Computed values

Compound & Space group & System & Functional & Remark & Result \\
\hline
TiAl3-type InPd$_3$ & I4/mmm, No. 139 & - & r2SCAN & - & rms vibrational amplitude of palladium in the c direction at 298 K 0.086 Å; 298 K rms displacement ⟨u_⊥c²⟩^(1/2) of palladium atoms 0.083 Å; rms vibrational amplitude of indium in the c direction at 298 K 0.083 Å; 298 K rms displacement ⟨u_⊥c²⟩^(1/2) of indium atoms 0.082 Å \\
Fe$_2$LiN$_3$Sr$_2$ & C2/c, No. 15 & at T = 600 K & r2SCAN & - & median free path of the heat carriers 13 nm; thermal-conductivity-weighted median phonon group velocity 2.9 km s⁻¹; median relaxation time of heat-carrying phonons 4.2 ps \\
CsCl-type rubidium bromide & Pm$\bar{3}$m, No. 221 & holes & HSE06 with spin–orbit coupling & - & S (600 K, doping 1e+18 cm⁻³) 839 μV/K; S (600 K, doping 1e+19 cm⁻³) 641 μV/K; S (600 K, doping 1e+20 cm⁻³) 443 μV/K; S (600 K, doping 1e+21 cm⁻³) 250 μV/K \\
PSbSnSr$_2$ & P2$_1$/m, No. 11 & electrons & r2SCAN with spin–orbit coupling & The undoped crystal's own electrons and holes change the coefficient by 10 μV/K or more up to 10¹⁸ per cm³ at 900 K, and the second set's often at heavier doping and lower temperature too. Those values hang on the gap, and on giving electrons and holes the same relaxation time. r2SCAN usually makes a gap too narrow. HSE06 gives these bands a gap of 0.83 eV & S (900 K, doping 1e+18 cm⁻³) -343 μV/K; S (900 K, doping 1e+19 cm⁻³) -314 μV/K; S (900 K, doping 1e+20 cm⁻³) -169 μV/K; S (900 K, doping 1e+21 cm⁻³) -100 μV/K \\
Mg$_2$N$_8$Si$_5$ & Cc, No. 9 & - & r2SCAN & - & frequency of the most intense IR-active phonon 865 cm^-1; intensity of the strongest IR band 2404 km/mol; summed IR intensity ΣI_IR 17324 km/mol; wavenumber of the highest-lying longitudinal polar phonon 1124 cm^-1 \\
CrK$_3$MnO$_8$ & R3m, No. 160 & holes & HSE06 with spin–orbit coupling & - & max. power factor/τ (T = 300 K) 6.7 ×10¹⁰ W/(m K² s); max. power factor/τ (T = 600 K) 13 ×10¹⁰ W/(m K² s); max. power factor/τ (T = 900 K) 14 ×10¹⁰ W/(m K² s) \\
MgCoCrS4 & Imma & - & r2SCAN and HSE06 & - & frequency of the most intense IR-active phonon 331 cm^-1; intensity of the strongest IR band 371 km/mol; summed IR intensity ΣI_IR 1663 km/mol; wavenumber of the highest-lying longitudinal polar phonon 418 cm^-1 \\
B$_8$Nb$_7$Ru$_6$ & P6/m, No. 175 & - & r2SCAN & - & intrinsic resistivity at 300 K 76 μΩ-cm \\